crystal & symmetry & case & method & remark & result & expt. \\
\hline
infinite-layer LaNiO2 & - & -1% (100) biaxial strain & HSE06 hybrid DFT & - & magnetic moment per atom 0.2 μB per atom & - \\
Ag2TlBSe4 & I-4, tetragonal & - & r2SCAN-L & - & calculated direct gap E_g,dir 0.407 eV & - \\
Zn2CoSn & P63/mmc, hexagonal & - & r2SCAN meta-GGA & without LO-TO splitting & maximum zone-center phonon frequency (no LO-TO splitting) 266 cm-1 & - \\
Li5CuO2Te & P4/mmm, tetragonal & - & DFT (PBEsol) & - & volume per atom 14 Å³ per atom & - \\
PbRuTeO6 & P312, trigonal & under 10 GPa pressure & CAM-B3LYP & - & magnetic moment per atom 0.2 μB per atom & - \\
CaY2Te3 & P-3m1, trigonal & - & HSE06 hybrid DFT & - & calculated electronic band gap 0.0 eV & - \\
LaAs2O4Br & P4/mmm, tetragonal & - & vdW-DF-cx & doubtful: the gap is so narrow that the bands may be inverted & m_e* 0.15 m_0 & - \\
Nb2Pt & I4/mcm, tetragonal & - & r2SCAN+rVV10 & - & calculated electronic band gap 0.0 eV & Nb2Pt (P42/mnm): band gap = 0 eV (a metal, no gap) \\